r²SCAN run on Si3Ge (P-4m2) with N on 3.12% of the Ge sites (3.8×10²⁰ cm⁻³), ordered alloy, periodic array of neutral dopants, at the undoped r2SCAN lattice, site symmetry m (remark: not checked against measurements; another form is close in energy, and other methods may prefer it) finished: mean N nearest-neighbour bond length = 2.177 Å, minimum nearest-neighbour distance of N = 1.849 Å, longest N nearest-neighbor bond length = 3.156 Å, displacement of the N atom from its ideal lattice site = 0.58 Å, total spin moment per impurity = 1 μB, mean bond distance between the atom to be replaced and its first neighbours in the perfect host crystal = 2.396 Å